DFT results

| crystal | symmetry | theory | D(EF) [per eV per atom] |
|---|---|---|---|
| LaPt4In | Cmmm | r2SCAN | 0.32 |
| Ta3WMo8 | P1, #1 | r2SCAN | 0.43 |
| Mo2RhIr | Pmm2, #25 | r2SCAN | 0.69 |
| BaCrS3 | P6_3/mmc, #194 | r2SCAN | 0.83 |